Computed values

| Crystal | Space group | System | Method | Remark | Highest-frequency Γ mode without LO–TO splitting [cm-1] |
|---|---|---|---|---|---|
| rock-salt zirconium(III) nitride | Fm-3m | - | DFT-r2SCAN | without LO-TO splitting | 488 |
| moncheite (platinum ditelluride) | - | - | PBE+D3(BJ) | without LO-TO splitting | 170 |
| Ge3SSeTe | P3m1 | - | PET-OMat-S (machine-learned potential) | without LO-TO splitting | 229 |
| monoclinic Sc<sub>3</sub>Al<sub>5</sub>N<sub>8</sub> | Pm | - | DFT-PBEsol | without LO-TO splitting | 758 |
| HfP2S6 | Fdd2 | - | PET-MAD-S 1.6 (machine-learned potential) | without LO-TO splitting | 594 |
| tetragonal KBiZr<sub>2</sub>Se<sub>6</sub> | P4/mmm | - | MACE-MPA-0 (machine-learned potential) | without LO-TO splitting | 229 |
| rhombohedral Na<sub>2</sub>MgMn<sub>3</sub>O<sub>8</sub> | R-3m | - | PET-OMat-S (machine-learned potential) | without LO-TO splitting | 639 |
| indium(II) sulfide | - | two-dimensional (2D) nanosheet, in-plane ε<sub>xx</sub> = ε<sub>yy</sub> = +0.75% | DFT-PBEsol | without LO-TO splitting | 286 |